DFT results

AlMoF6 in P21/c was studied in Boltzmann equation in r2SCAN+U+rVV10 (remark: without scattering by spins), where its r2SCAN+U BTE phonon thermal conductivity κph in the direction of poorest heat conduction at room temperature equals 7.65 W m-1 K-1, its lattice thermal conductivity anisotropy κ_max/κ_min at room temperature (r2SCAN+U, BTE) equals 1.18 and its average lattice thermal conductivity at room temperature (dispersion-corrected r2SCAN+U) equals 8.1 W m-1 K-1.